First-principles data

We ran HISS on a Si dangling bond (backed by two Si and one O) with added Cl near the interface of HfSiO4 on Si(001) (0.7 Å into the Si from interface 1, the upper (001) face of Si against HfSiO4) (remark: one site in one model; the site was built around H, so may be tight; a lower structure may be missing; not checked against measurements) and found that its passivation energy relative to Cl<sub>2</sub> molecules (negative if exothermic) with the Fermi level at Si midgap is -2.73 eV and its ΔE<sub>pass</sub> (from HCl, 1/2 H<sub>2</sub> released, E<sub>F</sub> at Si midgap, negative if exothermic) is -1.71 eV.